Formula & Symmetry & System & Functional & Result & measured \\
\hline
NaInS2 & R-3m & - & HSE06@PBE & computed largest energy gap near the Fermi level 2.779 eV; computed highest occupied to lowest unoccupied eigenvalue gap 2.779 eV & band gap = 2.3 eV \\
ordered Mg0.5Cd0.5S & P4/mmm & - & GGA-PBEsol & heat of formation -0.99 eV atom⁻¹ & - \\
rock-salt TiC & Fm-3m & (001) surface, 17.2 Å film & BLYP & density of electronic states g(E) within roughly 0.2 eV on either side of the Fermi level 0.131 states/eV per atom & - \\
rutile-type IrO2 & - & - & GGA-PBE & density of electronic states g(E) within roughly 0.2 eV on either side of the Fermi level 0.482 states/eV per atom & - \\